Crystal; Space group; Method; Remark; ΔEf [eV per atom]
Ga2ZnGeN4; No. 25; rVV10; doubtful: it includes the strain energy of another functional's geometry; -0.3
YLaK2O4; No. 10; r2SCAN meta-GGA; -; -2.9
Al5Ti3; No. 25; PET-MAD-S 1.6 (machine-learned potential); -; -0.3
Mn6Ga2SnSi3; Cmmm; MACE-MPA-0 (machine-learned potential); -; -0.2
ordered Sc0.5In0.5N; No. 160; DFT (PBEsol); -; -0.9
GaCu2Sc; No. 123; DFT (PBEsol); -; -0.2
Ga2Al5As4Sb3; R3m; MACE-MPA-0 (machine-learned potential); -; -0.3
1T-Sc2CCl2; No. 164; rVV10; -; -1.7
ordered TiGe0.25Si1.75; No. 99; r²SCAN+SOC; -; -0.3
GeHf2Te3; No. 164; optB88-vdW; -; -0.2
CdCu2I4; No. 121; rMS-RPBEl; -; -0.3
Zn4Au3AgZr4; No. 44; DFT (PBEsol); -; -0.4
InScSr; No. 129; r²SCAN+SOC; -; -0.5
Ti2ScB6; No. 191; optB88-vdW; -; -1.0
Sn2HgPbSe4; No. 12; PET-MAD-S 1.6 (machine-learned potential); -; -0.4
ordered Hg0.25Zn0.75Se0.25Te0.75; No. 25; optB88-vdW; doubtful: it includes the strain energy of another functional's geometry; -0.4